Cl2HNa (space group Pnnm, No. 58) / HSE06 hybrid DFT / calculated lowest direct bandgap 6.888 eV / hole conductivity effective mass (directional harmonic mean) 1.482 m0
C5H5F3GaN (space group P21/c) / PET-MAD-S 1.6+D3(BJ) (machine-learned potential) / VRH shear modulus G 4.59 GPa / E_VRH 12.42 GPa / polycrystalline Poisson's ratio ν (Hill average) 0.352
TiIr2 (space group Fd-3m) / HSE06 hybrid DFT / volume 15.5 Å^3/atom
MgCd2HgSTe3 (space group Pm) / M06-2X / calculated energy band gap 2.98 eV
Cu2HgSiS2Se2 (space group Fmm2) / HSE06 hybrid DFT / volume 21.1 Å^3/atom
AlHgY2 (space group P4/mmm, No. 123) / GGA-PBEsol / c13 63.28 GPa / c33 91.87 GPa / c44 54.82 GPa / polycrystalline Poisson's ratio ν (Hill average) 0.295 / vL (polycrystal) 4.045 km/s / transverse sound velocity vt of the polycrystalline aggregate 2.181 km/s
Au2CNPb4Rh2 (space group I4/mmm, No. 139) / GGA-PBEsol (remark: without LO-TO splitting) / top zone-centre optical mode 919 cm⁻¹
Sn3Ge12Si (space group R3m) / HSE06 hybrid DFT / volume 24.9 Å^3/atom